DFT results

Compound & Space group & Case & Theory & Work function Φ [eV] \\
\hline
YIr2Si2 & I4/mmm & (001) surface & DFT-r2SCAN & 2.84 \\
LiPd6Pt & Fm-3m & (110) surface & DFT-r2SCAN & 4.65 \\
(151) Ni$_{5}$Si surface & Cmmm, #65 & - & DFT-r2SCAN & 4.81 \\
(10$\bar{1}$) Sc$_{6}$GeSe$_{5}$ surface & C2/m, #12 & - & DFT-r2SCAN & 3.10 \\
Sb3AsTe6 & P21/m & (10-2) surface & DFT-r2SCAN & 4.60 \\
(010) Dy$_{3}$Cu$_{2}$Ga$_{3}$ surface & Cmcm, #63 & - & DFT-r2SCAN & 3.23 \\
(001) Ti$_{2}$V$_{2}$C$_{3}$ surface & C2/m, #12 & - & DFT-PBEsol & 3.68 \\
(10$\bar{2}$) Pd$_{5}$Se$_{4}$ surface & P2$_{1}$/c, #14 & - & RPBE & 5.13 \\
(01$\bar{1}$1) Pt$_{2}$Au surface & P$\bar{3}$m1, #164 & - & RPBE & 5.38 \\
(100) NbW$_{4}$ surface & C2/m, #12 & - & DFT-r2SCAN & 3.94 \\
TbRh2Si2 & I4/mmm & (105) surface & DFT-r2SCAN & 3.92 \\
(31$\bar{1}$) Sc$_{2}$Mn$_{3}$Ir surface & C2/m, #12 & - & DFT-r2SCAN & 3.91 \\
Hf2TaSi2 & P4/mbm & (310) surface & DFT-r2SCAN & 4.15 \\
(103) PrNi$_{2}$Ge$_{2}$ surface & I4/mmm, #139 & NM calculation & DFT-r2SCAN & 3.97 \\
Dy2Rh3Si5 & C2/c & (010) surface & DFT-r2SCAN & 4.07 \\
(101) GdIrGe surface & Pnma, #62 & - & DFT-r2SCAN & 2.84 \\
(10$\bar{1}$2) Zr$_{5}$Ge$_{3}$B surface & P6$_{3}$/mcm, #193 & - & DFT-r2SCAN & 3.85 \\
TlNi3S3 & R-3 & (0001) surface, no spin & DFT-r2SCAN & 3.17 \\
CaCu4P2 & R-3m & (0001) surface & DFT-r2SCAN & 3.75 \\
(021) Ca$_{2}$Pd$_{4}$Ga$_{3}$ surface & Cmce, #64 & - & DFT-r2SCAN & 3.36 \\
(100) Lu$_{3}$Cu$_{3}$Ga$_{8}$ surface & Immm, #71 & - & DFT-r2SCAN & 4.27 \\
Dy2InGe2 & P4/mbm & (110) surface & DFT-r2SCAN & 3.56 \\
(20$\bar{3}$) Zr$_{8}$CO$_{3}$ surface & C2/m, #12 & - & DFT-r2SCAN & 3.65 \\
(110) B2 NiGa surface & Pm$\bar{3}$m, #221 & NM calculation & DFT-r2SCAN & 4.84 \\
(10$\bar{1}$) Sr$_{3}$AgSn$_{3}$ surface & C2/m, #12 & - & DFT-PBEsol & 2.98 \\
Pt2Sn & I4/mmm & (001) surface & DFT-r2SCAN & 4.69 \\
Zr3O & P6322 & (11-20) surface & DFT-r2SCAN & 3.56 \\
Ti2SiAs3 & P-4m2 & (112) surface & DFT-r2SCAN & 4.63 \\
Ti4MoIr3 & I4/mmm & (114) surface & DFT-r2SCAN & 4.57 \\
(001) CaRh$_{2}$Ge$_{2}$ surface & I4/mmm, #139 & - & DFT-r2SCAN & 2.23 \\
CaPt & Cmcm & (010) surface & DFT-r2SCAN & 3.15 \\
Sc2AsSe & R-3m & (10-14) surface & DFT-r2SCAN & 3.29 \\